## Σ51 (551)[1-10] symmetric tilt grain boundary in fcc Cu, pulled along its normal at 0 K with the lateral lattice held, 48-site bicrystal 2.5 Å across at its narrowest with boundaries 12 Å apart, 450 eV cutoff, strain counted from the clean bicrystal's length
DFT (r2SCAN) results
remark: a rearranged structure's, as its atoms slid first
d_Cu–Cu, most-stretched bond, at σ_max: 3.80 Å
largest pore radius at the highest stress, measured to nuclear positions: 2.2 Å
maximum transverse slip between neighbouring atoms at the ideal strength point: 1.1 Å